Task: estimate the r2SCAN+rVV10 on rescaled r2SCAN geometries result for F at a vacancy trap on the V sublattice of V₂N (P3̄1m, No. 162) (F adjacent to 3 V and 1 N) (remark: not checked against measurements).
Answer: interstitial F–vacancy binding energy without zero-point correction (positive = attractive) 1.94 eV and vacancy trap binding energy for the fluorine interstitial (attraction positive, r2SCAN ZPVE included) 1.93 eV